{"compound": "monoclinic sodium silicide (NaSi)", "space_group": "C2/c, #15", "system": "Ge-for-Si substitution (site 1 of 2), on 1 of 16 sublattice sites", "method": "PET-OMat-S+D3(BJ) (machine-learned potential)", "substitution energy E_sub [eV]": -0.27}